Calculated properties

[r²SCAN] Ti6RhBi2 (P-62m) (remark: metallic, and in good metals electrons carry most of the heat): bulk over shear modulus = 2.31, longitudinal sound speed = 4.61 km/s, transverse sound speed = 2.42 km/s, mean sound speed = 2.70 km/s, Debye temperature = 302 K, minimum lattice thermal conductivity = 0.74 W/(m K)
[r²SCAN] Hf5Ga2Bi (I4/mcm): electrons per atom (filled shells, Hf 5d) = 3.1, band centre from the Fermi level (filled shells, Hf 5d) = -1.68 eV, electrons per atom (filled shells, Ga 4s) = 1.1, band centre from the Fermi level (filled shells, Ga 4s) = -6.73 eV, electrons per atom (filled shells, Ga 4p) = 2.5, band centre from the Fermi level (filled shells, Ga 4p) = -2.44 eV
[r²SCAN] Y2MnGaC (P4/mmm): electrons per atom (filled shells, Y 4d) = 2.0, band centre from the Fermi level (filled shells, Y 4d) = -2.39 eV, electrons per atom (filled shells, Mn 3d) = 5.5, band centre from the Fermi level (filled shells, Mn 3d) = -3.04 eV, electrons per atom (filled shells, Ga 4s) = 1.2, band centre from the Fermi level (filled shells, Ga 4s) = -6.28 eV
[r²SCAN] RuRhGa2 (P4/mmm): bulk modulus = 221 GPa
[HSE] K2PtS2 (Immm): calculated band gap = 2.38 eV
[r²SCAN] La2Ir2CuSi3 (Amm2): electrons per atom (filled shells, La 5d) = 2.3, band centre from the Fermi level (filled shells, La 5d) = -2.75 eV, electrons per atom (filled shells, La 4f) = 0.2, band centre from the Fermi level (filled shells, La 4f) = -2.14 eV, electrons per atom (filled shells, Ir 5d) = 8.0, band centre from the Fermi level (filled shells, Ir 5d) = -3.60 eV
[r²SCAN] Ca2Pt5Be4 (Fmmm): width of hyperbolic range = 0.00 eV, mean interband ε2 from 800 to 2500 nm = 43
[r²SCAN] Rh6PdPt (C2/m): interband ε2 (3 eV) = 14, interband ε2 (5 eV) = 3.9
[r²SCAN] W6MoCr (Cmmm): interband ε2 (3 eV) = 21, interband ε2 (5 eV) = 23
[r²SCAN] Gd3MnB7 (Cmcm): resistivity times mean free path along worst axis = 40.0 ×10⁻¹⁶ Ω m², spin polarisation of current = 13 %
[r²SCAN] YMo2Ga4 (I4/mmm): electrons per atom (filled shells, Ga 4p) = 2.1, band centre from the Fermi level (filled shells, Ga 4p) = -3.71 eV
[r²SCAN] CaMgIn (P63/mmc): wavelength (dip in reflectance) = 460 nm, reflectance (dip in reflectance) = 45 %